DFT results

Q: What does GGA-PBEsol give for the band of the symmetric Si-O stretch of O bonded to C and Si (mixed with the symmetric Si-O stretch of O bonded to two Si; motion of the slab's own bonds; one mode per cell) at the reacting site after the step O-H* + Si(nPr)(OMe)3 → O-Si(OMe)3* + C3H8 on amorphous SiO2 slab bearing 4.1 OH per square nanometer of surface (in-plane cell area of 1.5 nm²) (remark: not checked against measurements; one small patch, and a learned potential made the glass; the product may have lower forms; less sure, as it couples to atoms that were held; rough, from few k-points)?
A: The infrared intensity (per cell, summed over both in-plane directions) is 150 km/mol.